formula; space group; case; method; remark; result; expt.
Ag1 In5 La1; #123; -; optB88-vdW; -; near-Fermi-level density of states (DOS, window half-width ≈ 0.2 eV) 0.454 states/eV per atom; -
As2 Co2 Y1; #139; -; HSE06; -; net spin moment 0.37 μB/atom; -
Co4 Fe1 Ni12 Pt1; #2; ε_[100] = +2%, uniaxial; GAM; -; "near-Fermi-level density of states (DOS, window half-width ≈ 0.4 eV) 1.214 states/eV per atom; spin polarization near the Fermi level -76.16 %; max. atomic spin moment m_s 2.935 μ_B"; -
Co2Ni3; I4/mmm; -; PBEsol; -; calculated band gap 0.00 eV; -
Be8 Hf1 Ta3; #69; -; PBEsol+SOC; -; atomic volume 11.6 Å³/atom; -
Mg1 O4 Sc2; #64; keeping the MgLu₂O₄ lattice; mBJ; -; electron effective mass 1.76 m_e; -
C10H8N2; P21/c; +3% uniaxial strain along [001]; HSE06+D3; -; calculated minimum direct band gap 4.221 eV; -
CaY2ZrO6; R3; +6.75% shear strain between [0001] and [11-20]; r2SCAN; -; calculated minimum direct band gap 5.145 eV; -
Al2 La1 O6 Sc1; #164; ε_[112̄0] = +0.5%, uniaxial; WC; -; calculated minimum direct band gap 3.752 eV; -
BaFeSb2O6; R3; -; vdW-DF-C09; doubtful: it relaxed to a cell whose proportions differ from the given one's by over 8%; net spin moment 0.40 μB/atom; -
CaIrO3-type Al2O3; Cmcm; at 1.5 GPa; HSE06; -; "a-axis lattice constant 2.642 Å; lattice parameter b 8.820 Å; lattice constant c 6.932 Å; D_calc 4.193 g/cm3; ⟨d_NN⟩ 1.857 Å; distance from aluminum to the closest atom in its first coordination shell 1.856 Å"; Al2O3 (sapphire, R-3c) at ambient pressure: density 3.98 g/cm³ (293 K)
MnCo3Ga2; P-3m1; -; PBEsol; -; net spin moment 0.72 μB/atom; -
Cu2 Hf1 Se3; #12; -; r2SCAN; -; formation energy per atom -0.87 eV per atom; -
Lu1 O8 Sc1 Ta2; #3; -0.75% (100) biaxial strain; LAK; doubtful; electron effective mass 1.84 m_e; -
Ge4 Se4 Sn1 Te1; #160; -; r²SCAN+rVV10; -; "a-axis lattice constant 4.024 Å; lattice constant c 52.66 Å; D_calc 5.752 g/cm3; ⟨d_NN⟩ 2.715 Å"; -
As1 Ba2 Bi1 Cu2; #187; pressurized to 0.5 GPa; BLYP; -; near-Fermi-level density of states (DOS, window half-width ≈ 0.4 eV) 0.184 states/eV per atom; -